Si–N bond cleavage in Si(NH2)3-N(CH3)SiH3 (a cluster model of SiCN) by HF together with H3O⁺ in aqueous solution, 3 extra explicit H2O, [preassociated etchant] = 1 M, associative alternative to the lowest-energy path found by PBE0-D3(BJ)/SMD//B3LYP-D4 (remark: this method missed its lab check; rough, as a constrained structure stands in for a saddle; ωB97M-V's Si-N barriers are far below those from measured etch rates) -> Δ‡G at 25 °C (greatest increase from the reactants or any preceding local minimum) 54.3 kJ mol⁻¹
Zr silicate Zr-O scission by HF with H3O⁺ (aqueous, cluster model Zr(OSiH3)2(OH)-OSiH3), 3 additional explicit water molecules, 1 M pre-associated etchant, alternative to the lowest pathway found, incoming group binds to the metal first by LC-ωPBE-D3(BJ)/SMD//B3LYP-D4 (remark: this method missed its lab check; the metal has fewer neighbors than in many solids, so may react far more easily than its film; the metal may hold too few waters; ωB97M-V's barriers on metals are below measured ones; forms with a further bridge, which can be much lower, were left out) -> Δ‡G at 25 °C (greatest increase from the reactants or any preceding local minimum) 34.4 kJ mol⁻¹
aqueous cleavage of the Ge-O bond of Ge(GeH3)(OH)2-OGeH3 (a cluster model of germanium's native oxide) by water, associative mechanism in pure water, 3 extra explicit H2O, alternative to the lowest-energy path found by PBE0-D3(BJ)/SMD//B3LYP-D4 (remark: this method missed its lab check) -> Δ‡G at 25 °C (greatest increase from the reactants or any preceding local minimum) 86.5 kJ mol⁻¹
H2O2-mediated cleavage of the Sn–N bond in aqueous solution (O–O bond preserved, oxidised tin nitride surface modelled as a Sn(OH)3-NHSn(OH)3 cluster), 1 M etchant, 3 more waters treated explicitly, bond from the metal to the incoming group forms first by PBE0-D3(BJ)/SMD//B3LYP-D4 (remark: this method missed its lab check; the metal has fewer neighbors than in many solids, so may react far more easily than its film; the metal may hold too few waters; ωB97M-V's barriers on metals are below measured ones; forms with a further bridge, which can be much lower, were left out) -> Δ‡G at 25 °C (greatest increase from the reactants or any preceding local minimum) 64.2 kJ mol⁻¹, log10(k_Eyring/s⁻¹) per bond at 25 °C with 1 mol/L etchant 1.5
H3PO4-mediated Si–N bond breaking with H3O⁺ participation in the Si(NHSiH3)2(NH2)-NHSiH3 cluster model of SiN_x in aqueous media, 3 extra explicit H2O, [preassociated etchant] = 1 M, associative alternative to the lowest-energy path found by ωB97M-V/SMD//B3LYP-D4 (remark: this method missed its lab check; rough, as a constrained structure stands in for a saddle; ωB97M-V's Si-N barriers are far below those from measured etch rates) -> Δ‡G at 25 °C (greatest increase from the reactants or any preceding local minimum) 50.0 kJ mol⁻¹
water-induced Si–F scission in Si(OH)3-F under aqueous conditions, associative mechanism in pure water, 6 extra explicit H2O, alternative to the lowest-energy path found by LC-ωPBE-D3(BJ)/SMD//B3LYP-D4 (remark: this method missed its lab check) -> Δ‡G at 25 °C (greatest increase from the reactants or any preceding local minimum) 67.2 kJ mol⁻¹
rupture of the Si–O linkage of Si(OSiH3)(OH)2-OH (a molecular model of SiO2) on attack by HF together with HCl in water, explicit solvation +3 H2O, 1 M etchant, components pre-bound, second alternative to the lowest path located, associative (addition first) by PBE0-D3(BJ)/SMD//B3LYP-D4 (remark: this method missed its lab check) -> Δ‡G at 25 °C (greatest increase from the reactants or any preceding local minimum) 61.5 kJ mol⁻¹
reaction SiH(SiH3)(OH)-SiH3 + NH2O⁻ (Si-Si cleavage, aqueous, Si cluster model), 3 additional explicit water molecules, 1 M etchant, associative mechanism by PBE0-D3(BJ)/SMD//B3LYP-D4 (remark: this method missed its lab check) -> Δ‡G at 25 °C (greatest increase from the reactants or any preceding local minimum) 42.0 kJ mol⁻¹, log10(k_Eyring/s⁻¹) per bond at 25 °C with 1 mol/L etchant 5.4
Si–H bond-breaking reaction of the model silicon cluster SiH(SiH3)F-H with OH⁻ in water, 3 additional explicit waters, etchant concentration 1 mol/L, associative mechanism, alternative to the lowest-energy path located by r²SCAN-D4/SMD//B3LYP-D4 (remark: this method missed its lab check; rough, as a constrained structure stands in for a saddle) -> Δ‡G at 25 °C (greatest increase from the reactants or any preceding local minimum) 31.2 kJ mol⁻¹
OH⁻ attack, with N(CH3)4⁺, on the Si-Si bond of Si(OH)F-Si in water, at an edge site of a ten-atom Si cluster capped with H that models a Si(100) surface, with 3 extra water molecules treated explicitly, 1 mol L⁻¹ preassembled etchant, via an associative pathway by r²SCAN-D4/SMD//B3LYP-D4 (remark: this method missed its lab check) -> Δ‡G at 25 °C (greatest increase from the reactants or any preceding local minimum) 52.7 kJ mol⁻¹, log10 of the pseudo-first-order Eyring rate constant per bond in s⁻¹ at 25 °C and 1 mol/L preassociated etchant 3.6
the aqueous oxidation of the Si-Si bond of SiH(SiH3)(OH)-SiH3 (a cluster model of silicon) by H2O2 with F⁻, 3 further explicit waters, etchant at 1 mol/L, its parts already together, multistep oxidation by ωB97M-V/C-PCM//B3LYP-D4 (remark: this method missed its lab check) -> Δ‡G at 25 °C (greatest increase from the reactants or any preceding local minimum) 66.5 kJ mol⁻¹, log10 of the pseudo-first-order Eyring rate constant per bond in s⁻¹ at 25 °C and 1 mol/L preassociated etchant 1.1
the aqueous cleavage of the Y-O bond of Y(OH)2(H2O)-OY(OH)2(H2O) (a cluster model of Y2O3) by HCl, 3 further explicit waters, etchant at 1 mol/L, its parts already together, an alternative to the lowest path found, a path on which the metal first binds the new group by r²SCAN-D4/SMD//B3LYP-D4 (remark: this method missed its lab check; the metal has fewer neighbors than in many solids, so may react far more easily than its film; the metal may hold too few waters; ωB97M-V's barriers on metals are below measured ones; forms with a further bridge, which can be much lower, were left out) -> Δ‡G at 25 °C (greatest increase from the reactants or any preceding local minimum) 48.9 kJ mol⁻¹
aqueous reaction Si(NH2)2F-NHSiH3 + H2PO4⁻ (Si–N scission, SiN_x cluster model), 3 additional explicit water molecules, 1 M etchant, associative mechanism by PBE0-D3(BJ)/SMD//B3LYP-D4 (remark: this method missed its lab check; probably overstates the barrier, as another protonated group would leave first; rough, as its top isn't a saddle; B3LYP-D4 and ωB97M-V disagree, so the saddle may be misplaced; ωB97M-V's Si-N barriers are far below those from measured etch rates) -> Gibbs free energy barrier at 25 °C (largest rise from the reactants or any preceding minimum, including off-path minima) 62.2 kJ mol⁻¹, log10(k_Eyring/s⁻¹) per bond at 25 °C with 1 mol/L etchant 1.9
aqueous oxidation of the Si-Si bond of Si(OH)3-SiH2PH2 (a cluster model of phosphorus-doped silicon) by H2O2, 3 more waters included explicitly, 1 mol dm⁻³ etchant, oxidation proceeds stepwise by ωB97M-V/C-PCM//B3LYP-D4 (remark: this method missed its lab check) -> Δ‡G at 25 °C (greatest increase from the reactants or any preceding local minimum) 98.9 kJ mol⁻¹, log10(k_Eyring/s⁻¹) per bond at 25 °C with 1 mol/L etchant -4.5
the aqueous cleavage of the Si-O bond of Si(CH3)(OH)2-OSiH3 (a cluster model of a low-k organosilicate) by water (helped by acetic acid), 3 further explicit waters, etchant at 1 mol/L, an alternative to the lowest path found, associative path by r²SCAN-D4/SMD//B3LYP-D4 (remark: this method missed its lab check) -> Δ‡G at 25 °C (greatest increase from the reactants or any preceding local minimum) 82.7 kJ mol⁻¹
Ge(OH)2F-GeH3 + F⁻ reaction in water (Ge-Ge cleavage, Ge cluster model), 3 additional explicit waters, etchant concentration 1 mol/L, associative mechanism, alternative to the lowest-energy path located by ωB97M-V/SMD//B3LYP-D4 (remark: this method missed its lab check; ωB97M-V's barriers for Ge and SiGe are far above those from measured etch rates) -> Δ‡G at 25 °C (greatest increase from the reactants or any preceding local minimum) 140.9 kJ mol⁻¹
the aqueous cleavage of the Si-O bond of SiF-O at a bridgehead of the cage Si(OSiH2O)3SiH (a cluster model of SiO2) by HF2⁻, 3 further explicit waters, etchant at 1 mol/L, an alternative to the lowest path found, associative path by PBE0-D3(BJ)/SMD//B3LYP-D4 (remark: this method missed its lab check) -> Δ‡G at 25 °C (greatest increase from the reactants or any preceding local minimum) 54.2 kJ mol⁻¹
etch reaction of Si(SiH3)2F-SiH3 with NH4⁺/F⁻ (silicon cluster model, Si-Si bond breaking, aqueous), with 3 extra water molecules treated explicitly, 1 mol L⁻¹ preassembled etchant, via an associative pathway by r²SCAN-D4/SMD//B3LYP-D4 (remark: this method missed its lab check; B3LYP-D4 and ωB97M-V disagree, so the saddle may be misplaced) -> Δ‡G at 25 °C (greatest increase from the reactants or any preceding local minimum) 81.2 kJ mol⁻¹, log10 of the pseudo-first-order Eyring rate constant per bond in s⁻¹ at 25 °C and 1 mol/L preassociated etchant -1.4
the aqueous cleavage of the B-O bond of B(OH)2-OSi(OH)3 (a cluster model of borosilicate glass) by HF, 2 further explicit waters, etchant at 1 mol/L, an alternative to the lowest path found, associative path by ωB97M-V/C-PCM//B3LYP-D4 (remark: this method missed its lab check) -> Δ‡G at 25 °C (greatest increase from the reactants or any preceding local minimum) 70.9 kJ mol⁻¹
the aqueous cleavage of the Si-N bond of SiF3-NHSiF3 (a cluster model of silicon nitride) by F⁻, 3 further explicit waters, etchant at 1 mol/L, an alternative to the lowest path found, associative path by LC-ωPBE-D3(BJ)/SMD//B3LYP-D4 (remark: this method missed its lab check; ωB97M-V's Si-N barriers are far below those from measured etch rates) -> Δ‡G at 25 °C (greatest increase from the reactants or any preceding local minimum) 52.6 kJ mol⁻¹
Ti–N bond cleavage in TiF3-NH2 (a cluster model of an oxidized titanium nitride surface) by H3PO4 in aqueous solution, 1 M etchant, 3 more waters treated explicitly, bond from the metal to the incoming group forms first by LC-ωPBE-D3(BJ)/SMD//B3LYP-D4 (remark: this method missed its lab check; the metal has fewer neighbors than in many solids, so may react far more easily than its film; the metal may hold too few waters; ωB97M-V's barriers on metals are below measured ones) -> Δ‡G at 25 °C (greatest increase from the reactants or any preceding local minimum) 50.6 kJ mol⁻¹, log10(k_Eyring/s⁻¹) per bond at 25 °C with 1 mol/L etchant 3.9
aqueous Ge-O scission with HF as the etching species (Ge(OH)F2-OSiH3 cluster for SiGe oxide), 3 additional explicit waters, etchant concentration 1 mol/L, associative mechanism, alternative to the lowest-energy path located by LC-ωPBE-D3(BJ)/SMD//B3LYP-D4 (remark: this method missed its lab check) -> Δ‡G at 25 °C (greatest increase from the reactants or any preceding local minimum) 47.6 kJ mol⁻¹
acid hydrolysis of the Ge–O bond in Ge(OH)3-OSiH3 (a cluster model of SiGe oxide) with aqueous H3O⁺, 2 additional explicit waters, etchant concentration 1 mol/L, associative mechanism, alternative to the lowest-energy path located by ωB97M-V/SMD//B3LYP-D4 (remark: this method missed its lab check; probably too high, as the hydronium must stay beside the bond) -> Δ‡G at 25 °C (greatest increase from the reactants or any preceding local minimum) 59.6 kJ mol⁻¹
aqueous-phase Si–H scission of SiH2(OH)-H by the OH⁻ ion, 3 additional explicit waters, etchant concentration 1 mol/L, associative mechanism, alternative to the lowest-energy path located by PBE0-D3(BJ)/SMD//B3LYP-D4 (remark: this method missed its lab check) -> Δ‡G at 25 °C (greatest increase from the reactants or any preceding local minimum) 58.7 kJ mol⁻¹
aqueous reaction Si(OH)3-NH2 + OH⁻ (Si–N scission, SiN_x cluster model), 2 additional explicit water molecules, 1 M etchant, associative mechanism by LC-ωPBE-D3(BJ)/SMD//B3LYP-D4 (remark: this method missed its lab check; ωB97M-V's Si-N barriers are far below those from measured etch rates) -> Δ‡G at 25 °C (greatest increase from the reactants or any preceding local minimum) 45.9 kJ mol⁻¹, log10(k_Eyring/s⁻¹) per bond at 25 °C with 1 mol/L etchant 4.8
the aqueous cleavage of the Si-Ge bond of SiH2-Ge on an edge of a ten-atom cage cut from silicon and capped with H, as on a (100) face, with Si elsewhere (a cluster model of SiGe) by water, 3 further explicit waters, in pure water, direct path with no adduct by ωB97M-V/C-PCM//B3LYP-D4 (remark: this method missed its lab check; ωB97M-V's barriers for Ge and SiGe are far above those from measured etch rates) -> Δ‡G at 25 °C (greatest increase from the reactants or any preceding local minimum) 111.5 kJ mol⁻¹, lg(k/s⁻¹) per bond from Eyring theory in pure H2O at 25 °C -6.7
aqueous Si–Ge oxidation reaction between H2O2 and the Si(OH)3–Ge(SiH3)3 molecular cluster model of SiGe, +3 explicit H₂O, c(etchant) = 1 mol/L, stepwise oxidation, alternative to the most favorable path found by LC-ωPBE-D3(BJ)/SMD//B3LYP-D4 (remark: this method missed its lab check; ωB97M-V's barriers for Ge and SiGe are far above those from measured etch rates) -> Δ‡G at 25 °C (greatest increase from the reactants or any preceding local minimum) 120.7 kJ mol⁻¹
aqueous reaction in which a water molecule cleaves the B-O bond of B(OH)2-OSi(OH)3 (model cluster for borosilicate glass), without additional explicit water molecules, etchant 1 mol L⁻¹, direct path (no adduct) by r²SCAN-D4/SMD//B3LYP-D4 (remark: this method missed its lab check) -> Δ‡G at 25 °C (greatest increase from the reactants or any preceding local minimum) 133.4 kJ mol⁻¹, lg(k/s⁻¹) per bond from Eyring theory in pure H2O at 25 °C -10.6
Si(SiH3)(OH)2-H + H3O⁺ (aq), acid hydrolysis of the Si-H bond (Si cluster), 3 extra explicit H2O, [etchant] = 1 M, direct route, no adduct by ωB97M-V/C-PCM//B3LYP-D4 (remark: this method missed its lab check; probably too high, as the hydronium must stay beside the bond) -> Δ‡G at 25 °C (greatest increase from the reactants or any preceding local minimum) 118.3 kJ mol⁻¹, log10(k_Eyring/s⁻¹) per bond at 25 °C with 1 mol/L etchant -7.9
oxidative attack of aqueous H2O2, together with HCl, on the Si–Ge bond of the SiGe model cluster SiH3-GeH3, 1 mol dm⁻³ preassociated etchant, 3 further water molecules treated explicitly, oxidation in one elementary step by r²SCAN-D4/SMD//B3LYP-D4 (remark: this method missed its lab check; ωB97M-V's barriers for Ge and SiGe are far above those from measured etch rates) -> Δ‡G at 25 °C (greatest increase from the reactants or any preceding local minimum) 97.5 kJ mol⁻¹, log10 of the pseudo-first-order Eyring rate constant per bond in s⁻¹ at 25 °C and 1 mol/L preassociated etchant -4.3
aqueous cleavage of the Ge-O bond of Ge(GeH3)(OH)2-OGeH3 (a cluster model of germanium's native oxide) by HF with H3O⁺, 3 extra explicit H2O, [preassociated etchant] = 1 M, associative alternative to the lowest-energy path found by PBE0-D3(BJ)/SMD//B3LYP-D4 (remark: this method missed its lab check) -> Δ‡G at 25 °C (greatest increase from the reactants or any preceding local minimum) 25.4 kJ mol⁻¹
Sc–N bond breaking in Sc(OH)F(H2O)-NHSc(OH)2(H2O) (ScN model cluster) by H2O2(aq) with its O–O bond retained, 1 M etchant, 3 more waters treated explicitly, bond from the metal to the incoming group forms first by PBE0-D3(BJ)/SMD//B3LYP-D4 (remark: this method missed its lab check; the metal has fewer neighbors than in many solids, so may react far more easily than its film; the metal may hold too few waters; ωB97M-V's barriers on metals are below measured ones; forms with a further bridge, which can be much lower, were left out) -> Gibbs free energy barrier at 25 °C (largest rise from the reactants or any preceding minimum, including off-path minima) 45.6 kJ mol⁻¹, log10(k_Eyring/s⁻¹) per bond at 25 °C with 1 mol/L etchant 4.8